the saddle point of the gas-phase VCl<sub>4</sub> + HN(CH<sub>3</sub>)<sub>2</sub> → V(N(CH<sub>3</sub>)<sub>2</sub>)Cl<sub>3</sub> + HCl protolysis step (S = 1/2 pathway) was studied in ωB97X-D3(BJ), where its breaking V–Cl bond length equals 2.87 angstrom, its bond order (Mayer) of the V–Cl bond undergoing cleavage equals 0.35, its breaking H–N bond length equals 1.39 angstrom, its bond order (Mayer) of the H–N bond undergoing cleavage equals 0.26, its d(V–N) of the forming bond equals 1.88 angstrom and its Mayer bond order between the bond-forming V and N atoms equals 0.94.